Calculated properties

Within r2SCAN+rVV10, a wurtzite ZnO(0001) film sandwiched between Hf-terminated HfN(111) electrodes under short-circuit conditions (single-domain film of 8 cation layers, rocksalt HfN strained to the film lattice) (remark: not checked against measurements; an interface reacted; a band edge is near the Fermi level in r2SCAN+rVV10, so carriers may spill into the film) is found to have a zero-field surface-normal polarization of the local structure at mid-thickness (layered hexagonal P6₃/mmc phase taken as P = 0) of 84.9 μC cm⁻².
a shorted capacitor of monoclinic (P21/c) ZrO2 (001) between O-ended IrO2(100) electrodes (8 cation planes thick, clamped to the polar phase's lattice, twofold axis a along the polar phase's long axis, rutile IrO2 strained to fit the film, single domain) was studied in r2SCAN+rVV10 (remark: not checked against measurements; an electrode reconstructed), where its normal component of the zero-field polarization for the geometry of the film's central layers, measured from centrosymmetric cubic fluorite equals 0.0 μC cm⁻², its electric displacement at the centre of the film equals 0.0 μC cm⁻² and its out-of-plane strain at the film center relative to bulk with the same in-plane lattice parameters equals 0.6 %.
a shorted capacitor of polar (Pca21) Hf0.5Zr0.5O2 (001) between O-ended RuO2(100) electrodes (8 cation planes thick, ordered alloy, rutile RuO2 strained to fit the film, abrupt single-domain model, polarization counted from cubic fluorite, with 1 O removed for each outermost cation at its top interface, polarized away from the top interface) was studied in r2SCAN+rVV10 (remark: not checked against measurements; an electrode reconstructed), where its normal component of the zero-field polarization for the geometry of the film's central layers, measured from centrosymmetric cubic fluorite equals 51.2 μC cm⁻² and its out-of-plane strain at the film center relative to bulk with the same in-plane lattice parameters equals 0.1 %.
Within r2SCAN+rVV10, a slab of Pca2_1 Hf0.5Zr0.5O2(111) in contact on both sides with the (111) surface of short-circuited rhodium electrodes (6 cation planes thick, ordered alloy, fcc Rh strained to fit the film, abrupt single-domain model, polarization counted from cubic fluorite, with 1/2 F added for each outermost cation at its top interface, polarized away from the top interface) (remark: not checked against measurements) is found to have a normal component of the zero-field polarization for the geometry of the film's central layers, measured from centrosymmetric cubic fluorite of 32.1 μC cm⁻², an electric displacement at the centre of the film of 32.4 μC cm⁻², an out-of-plane strain at the film center relative to bulk with the same in-plane lattice parameters of -0.1 % and a mean out-of-plane polar cation–anion off-centring in the bulk material of 0.17 Å.